compound; symmetry; functional; remark; calculated band-gap energy [eV]; measured
Cs4VS4; P42/nmc; DFT-HSE06; -; 1.89; -
B2S3; Cc; DFT-HSE06; -; 3.02; B2S3 (phase not stated): band gap 3.7 eV
ThI2Br2; C2/m; DFT-HSE06; -; 3.66; -
TlSeS; C2; r²SCAN+rVV10; -; 1.08; -
Mn2Ta2O7; C2/m; DFT-HSE06; -; 4.19; -
Rb2La2PaS6; C2/m; r²SCAN+rVV10; -; 0.77; -
C2H6O2N4; P21/c; r²SCAN+rVV10; -; 3.29; -
Mg(HF2)2; Fddd; DFT-HSE06; -; 9.91; -
CrGeTe6; C2/m; DFT-HSE06; -; 0.00; -
Sr2HoReO6; Fm-3m; DFT-HSE06; 4f levels left out; 0.15; -
Rb4PaU3Te8; R-3m; r²SCAN+rVV10; -; 0.00; -
Ag3I2F; Cmcm; DFT-HSE06; -; 2.63; -
ordered Mg0.5Zn0.5Po; I-42d; DFT-HSE06; -; 1.19; -
CaMo2O4; Fd-3m; DFT-HSE06; -; 2.93; -
UFe2Zn20; Fd-3m; DFT-r2SCAN; -; 0.00; -
CsRu(PO4)2; P-3; DFT-HSE06; -; 2.05; -
ordered ScSe0.5S0.5; R3m; DFT-HSE06; -; 0.00; -
C12H17NO4; C2/c; r²SCAN+rVV10; -; 3.62; -
MgAuAl4Ge2; R-3m; DFT-r2SCAN; -; 0.00; -
Tl3ThSb3Se8; R-3m; r²SCAN+rVV10; -; 0.37; -
K3Tl3NiBr8; R-3m; DFT-HSE06; -; 3.12; -
KMo2O2F9; P2/c; DFT-HSE06; -; 5.38; -
Tl2CeF6; Immm; DFT-HSE06; -; 2.65; -
LiCuZrSe3; P21/m; DFT-r2SCAN; -; 0.30; -
LiIn2PuBr6; R-3; DFT-HSE06; -; 2.90; -
LiCr2F6; Pc; r²SCAN+U; -; 1.00; -
C20H24CdCl2N8; P-1; DFT-HSE06; -; 3.77; -
C11H9BrN4S; Pc; DFT-HSE06; -; 3.34; -
θ-CuGa2; -; DFT-r2SCAN; -; 0.00; -
CsKNaH3; P21/m; DFT-HSE06; -; 3.81; -
Zn2InGa9; I41/amd; DFT-r2SCAN; -; 0.00; -
YIrB4; I4/mmm; DFT-r2SCAN; -; 0.00; -